DFT results

[PBEsol] AgCuIn2Te4 (silver copper indium telluride) in I-42m, No. 121, (100) surface, 6.3 Å film: calculated bandgap = 0.42 eV